Calculated properties

[N12-SX] monoclinic F1 In1 O4 W1 (C2/m): calculated largest eigenvalue gap in the neighborhood of the Fermi level = 6.356 eV, calculated energy separation between the highest filled and lowest empty states = 6.356 eV
[WC] tetragonal Al1 Fe1 La2 O6 (I4/m), neutral Al vacancy defect (Vac_Al), 40-atom host supercell (remark: not the ground state): calculated largest eigenvalue gap in the neighborhood of the Fermi level = 0.691 eV, calculated energy separation between the highest filled and lowest empty states = 0.000 eV
[DFT-PBEsol] monoclinic Mg1 S4 Se4 Zn7 (Cm), I atom occupying a S lattice site (I_S) (site 2 of 4), site fraction 1/8 (remark: doubtful: it relaxed to a cell whose proportions differ from the given one's by over 8%): calculated largest eigenvalue gap in the neighborhood of the Fermi level = 1.573 eV, calculated energy separation between the highest filled and lowest empty states = 0.000 eV
[DFT-HSE06] trigonal Na1 O8 Rb3 Ru2 (P-3m1), F atom occupying an O lattice site (F_O) (2-fold site), site fraction 1/24 (remark: doubtful): calculated largest eigenvalue gap in the neighborhood of the Fermi level = 2.204 eV, calculated energy separation between the highest filled and lowest empty states = 2.204 eV
[DFT (LDA)] hexagonal YH3O3, Ba atom occupying an Y lattice site (Ba_Y), site fraction 1/4 (remark: doubtful: the moment doesn't fit the electron count, so bands are partly filled on this k-mesh): calculated largest eigenvalue gap in the neighborhood of the Fermi level = 3.512 eV, calculated energy separation between the highest filled and lowest empty states = 0.000 eV
[r²SCAN+D3(BJ)] Al2Ti2GeO9 (C2/m): calculated largest eigenvalue gap in the neighborhood of the Fermi level = 2.625 eV, calculated energy separation between the highest filled and lowest empty states = 2.625 eV
[DFT-r2SCAN] orthorhombic ordered Si0.5Ge0.5 (Pmma), In atom occupying a Si lattice site (In_Si), site fraction 1/16: calculated largest eigenvalue gap in the neighborhood of the Fermi level = 0.369 eV, calculated energy separation between the highest filled and lowest empty states = 0.000 eV; vs lab value: Si0.5Ge0.5 (alloy, amorphous): optical gap = 1.45 eV (film, hydrogenated a-Si,Ge:H, about 50 at.% Ge, glow discharge, Tauc plot)
[PBEsol+U] rhombohedral Ba6 Ni5 O15 (R32), neutral Ni vacancy defect (Vac_Ni) (site 1 of 3), 26-atom host supercell: calculated largest eigenvalue gap in the neighborhood of the Fermi level = 1.163 eV, calculated energy separation between the highest filled and lowest empty states = 0.000 eV